Calculated properties

We ran r2SCAN on Nb4GeC2Sb(11-20) (space group #187) (4.9 Å film) and found that its density of states within about 0.2 eV of the Fermi energy is 0.501 states/eV per atom.
When an I(S) center in 2H beta-CuCNS (1 in 8) is calculated with LDA (remark: doubtful: it includes the strain energy of another functional's geometry), the substitution energy is 2.45 eV.
We ran LDA on a V(Ge)^{0} center (8-fold site) in Sc4Y2Ge3O2 (space group #139) (33-atom cell, from the pure elements) (remark: doubtful: it includes the strain energy of another functional's geometry) and found that its defect formation enthalpy ΔH_f is 3.94 eV.
When a P(S) center (site 3 of 6) in Zn2Hg2S3Te (space group #6) (1 in 12) is calculated with HSE06, the calculated largest spacing between adjacent energy levels near the Fermi level is 0.424 eV and the calculated gap between the highest occupied and lowest unoccupied levels is 0.000 eV.
When Al4Cr3MnB4 (space group #8) is calculated with PBEsol, the ΔE_f is -0.38 eV per atom.
When the (11-20) surface of hexagonal perovskite RbCoCl3 (space group P63/mmc) (6.9 Å film) is calculated with HSE06 (remark: doubtful: the cell's symmetry or starting geometry may have kept it from a lower structure), the calculated band-gap energy is 4.34 eV.
We ran HSE06 on TiW (space group Pmmn) and found that its density of states within about 0.4 eV of the Fermi energy is 0.833 states/eV per atom.
We ran HSE06+D3 on an isolated sheet of BiSeI (bismuth selenoiodide) (space group #11) (3 layers) and found that its electron band mass is 0.21 mₑ.
We ran PBEsol on the (11-20) surface of Nb4AuAlC2 (space group P-6m2) (7.8 Å film) and found that its density of states within about 0.2 eV of the Fermi energy is 0.632 states/eV per atom.
We ran PET-MAD-S 1.6 (machine-learned potential) on a Hf(i)^{0} center in AlNbHf2 (space group #63) (32-atom cell, from the pure elements) and found that its defect formation enthalpy ΔH_f is 4.64 eV.
We ran r2SCAN on Ti6CN5 (space group #164) and found that its density of states within about 0.4 eV of the Fermi energy is 0.373 states/eV per atom.
When a neutral Ir vacancy in Ir2HgO6 (space group P-31m) (27-atom cell, from the pure elements) is calculated with MACE-MPA-0 (machine-learned potential), the defect formation enthalpy ΔH_f is 3.58 eV.